Calculations on the reaction [C4H9S]* + Ru(dmbd)(CO)3 → [C4H9S]Ru(dmbd)(CO)2* + CO (Ru(dmbd)(CO)3 = tricarbonyl(2,3-dimethylbutadiene)ruthenium) at a full inhibitor layer of butanethiol (bound by BuSH → C4H9S* + ½ H2; 5.7 per nm²) on Ru(0001) (clean surface) (surface cell area 1.57 nm²) with r2SCAN+rVV10 (remark: not checked against measurements; from a constrained structure, not a true saddle) yield a transition-state energy relative to the separated reactants of 5.90 eV and a reaction barrier from the adsorbed state of 6.40 eV.
Calculations on the reaction Ru(dmbd)(CO)3 → Ru(dmbd)(CO)2* + CO (Ru(dmbd)(CO)3 = tricarbonyl(2,3-dimethylbutadiene)ruthenium) at a full inhibitor layer of acetylacetone (enol) (bound by Hacac + NH2* → C5H7O2* + NH3; 3.4 per nm²) on a-Si$_{3}$N$_{4}$ surface bearing 4.3 NH$_{2}$ groups and 4.3 NH groups per nm² (surface cell area 1.16 nm²) with HSE06-D3(BJ)//r2SCAN+rVV10 (remark: not checked against measurements; a structure isn't fully relaxed; from a constrained structure, not a true saddle; its edge-sharing tetrahedra may be unusually reactive; one patch of a glass that a learned potential made; the slab has a lower form) yield a transition-state energy relative to the separated reactants of 7.35 eV, a reaction barrier from the adsorbed state of 7.95 eV and a ΔE‡ shift of the TS level by the inhibitor (inhibited − uninhibited, best site on each) of 6.31 eV.
Calculations on the reaction [CH3O3S]* + HfCl4 → Cl* + [CH3O3S]HfCl3* at a full inhibitor layer of methanesulfonic acid (bound by MeSO3H → CH3SO3* + ½ H2; 6.1 per nm²) on W(110) (clean surface) (surface cell area 1.48 nm²) with r2SCAN+rVV10 (remark: not checked against measurements) yield a transition-state energy relative to the separated reactants of 1.55 eV and a reaction barrier from the adsorbed state of 2.65 eV.
With HSE06-D3(BJ)//r2SCAN+rVV10, we obtain for the reaction Ru(C6H6)(chd) → Ru(C6H6)* + chd (Ru(C6H6)(chd) = (benzene)(1,3-cyclohexadiene)ruthenium) at a full inhibitor layer of acetic acid (bound by AcOH + OH* → C2H3O2* + H2O; 3.4 per nm²) on amorphous SiO2 with 4.1 OH per nm² (1.45 nm² cell) (remark: not checked against measurements; from a constrained structure, not a true saddle; one patch of a glass that a learned potential made; the constraint may raise the top; the products lie above the transition state; the slab has a lower form) a transition-state energy relative to the separated reactants of 2.50 eV and a ΔE‡ shift of the TS level by the inhibitor (inhibited − uninhibited, best site on each) of 1.78 eV.
Calculations on the reaction C5HF6O2* + H2 → Hhfac + H* at a full inhibitor layer of hexafluoroacetylacetone (enol) (bound by Hhfac + OH* → C5HO2F6* + H2O; 2.7 per nm²) on amorphous Al2O3 with 7.2 OH per nm² (1.11 nm² cell) with ωB97M-V//r2SCAN+rVV10 (remark: r2SCAN+rVV10 missed its lab check on layers' densities and losses; one patch of a glass that a learned potential made; the slab has a lower form) yield a transition-state energy relative to the separated reactants of 1.81 eV, a max ΔE‡ from a minimum on the path of 1.71 eV, a reaction energy from the separated reactants to the adsorbed products of 1.75 eV, an energy of the separated products relative to the separated reactants of 2.30 eV and a gaseous product desorption energy of 0.55 eV.
Calculations on the reaction HfCl4 → HfCl3* + Cl* at a full inhibitor layer of ethanol (bound by EtOH + OH* → C2H5O* + H2O; 5.9 per nm²), less one molecule per cell, on amorphous HfO2 with 6.7 OH per nm² (1.19 nm² cell) with r2SCAN+rVV10 (remark: not checked against measurements; one patch of a glass that a learned potential made; the top may be a constrained point on the way into the layer) yield a transition-state energy relative to the separated reactants of -0.99 eV and a ΔE‡ shift of the TS level by the inhibitor (inhibited − uninhibited, best site on each) of 1.28 eV.
Calculations on the reaction Ru(EtCp)(dmpd) → Ru(EtCp)* + dmpd* (Ru(EtCp)(dmpd) = (2,4-dimethylpentadienyl)(ethylcyclopentadienyl)ruthenium) at a full inhibitor layer of pyridine (bound by pyridine → C5H4N* + ½ H2; 4.5 per nm²) on bare (100) face of TiN (surface cell area 1.78 nm²) with optB88-vdW//r2SCAN+rVV10 (remark: not checked against measurements; from a constrained structure, not a true saddle; its electronic state is in doubt) yield a transition-state energy relative to the separated reactants of 8.16 eV, a reaction barrier from the adsorbed state of 8.96 eV and a ΔE‡ shift of the TS level by the inhibitor (inhibited − uninhibited, best site on each) of 8.17 eV.
With optB88-vdW//r2SCAN+rVV10, we obtain for the reaction Hf(NMe2)4 → Hf(NMe2)3* + NMe2* (Hf(NMe2)4 = tetrakis(dimethylamido)hafnium) at a full inhibitor layer of butylphosphonic acid (bound by BuPO3H2 → PC4H10O3* + ½ H2; 5.4 per nm²) on bare Cu(111) (1.48 nm² cell) (remark: not checked against measurements; a surface atom is drawn up, over an unknown barrier; from a constrained structure, not a true saddle; its electronic state is in doubt) a transition-state energy relative to the separated reactants of 2.94 eV and a reaction barrier from the adsorbed state of 3.69 eV.
With rev-vdW-DF2//r2SCAN+rVV10, we obtain for the reaction O-H* + HfCl4 → O-HfCl3* + HCl at a full inhibitor layer of acetylacetone (enol) (bound by Hacac + OH* → C5H7O2* + H2O; 2.0 per nm²), less one molecule per cell, on amorphous TiO2 with 4.1 OH per nm² (1.46 nm² cell) (remark: not checked against measurements; one patch of a glass that a learned potential made) a transition-state energy relative to the separated reactants of -0.63 eV, a reaction barrier from the adsorbed state of 0.72 eV, a ΔE‡ shift of the TS level by the inhibitor (inhibited − uninhibited, best site on each) of 0.54 eV, a reaction energy from the separated reactants to the adsorbed products of -1.20 eV and an energy of the separated products relative to the separated reactants of -0.84 eV.
Calculations on the reaction Si-O + H2O → Si-OH + H-O of one molecule with one Si-O bond in MgSiO$_{3}$ in the amorphous state (for one 1.6 Å Si–O bond chosen for a low-energy transition state, attacked Si bonded to 4 O, leaving O bonded to 1 Si and 3 Mg at 116°, 118° and 139° to that bond) with r2SCAN on r2SCAN+rVV10 geometries (remark: barely checked against measurements; a learned potential made the glass; other bonds change too; probably about 0.2 eV too low, to judge by coupled cluster on molecules; the search is unsure in glasses with a metal; the attacked bond doesn't fully break; counted from a lower form of the glass) yield a barrier height ΔE‡ relative to the infinitely separated molecule and glass of 0.25 eV.
With rev-vdW-DF2//r2SCAN+rVV10, we obtain for the reaction [C4H9S]* + MoCp2H2 → H* + [C4H9S]MoH(C5H5)2 (MoCp2H2 = bis(cyclopentadienyl)dihydridomolybdenum) at a full inhibitor layer of butanethiol (bound by BuSH → C4H9S* + ½ H2; 5.9 per nm²) on bare Mo(110) (1.54 nm² cell) (remark: not checked against measurements; a higher saddle may lie on the way; other bonds change too; the top may be a constrained point on the way into the layer) a transition-state energy relative to the separated reactants of 5.07 eV.
Calculations on the reaction Si-H + HBr → Si-Br + H2 of one molecule with one Si-H bond in hydrogenated amorphous silicon nitride (SiN:H) with 20% H (modelled as Si44N62H26) (at one 1.48 Å bond picked for a low transition state, with the attacked Si bonded to H at 1.48, N at 1.74, N at 1.75 and N at 1.78 Å, and the leaving H to 1 Si) with rev-vdW-DF2 on r2SCAN+rVV10 geometries (remark: barely checked against measurements; the glass is a bond-switching model; probably about 0.2 eV too low, to judge by coupled cluster on molecules) yield a barrier height ΔE‡ relative to the infinitely separated molecule and glass of 0.74 eV and a barrier height from the molecule's lowest-energy configuration adjacent to the bond of 1.48 eV.
With rev-vdW-DF2//r2SCAN+rVV10, we obtain for the reaction [C5H7O2]* + Hf(NMe2)4 → NMe2* + [C5H7O2]Hf(NMe2)3* (Hf(NMe2)4 = tetrakis(dimethylamido)hafnium) at a full inhibitor layer of acetylacetone (enol) (bound by Hacac + OH* → C5H7O2* + H2O; 2.8 per nm²) on native copper oxide modeled as Cu$_{2}$O(100) with 5.6 bridging OH nm⁻² (surface cell area 1.43 nm²) (remark: not checked against measurements; from a constrained structure, not a true saddle) a transition-state energy relative to the separated reactants of 1.34 eV and a reaction barrier from the adsorbed state of 1.85 eV.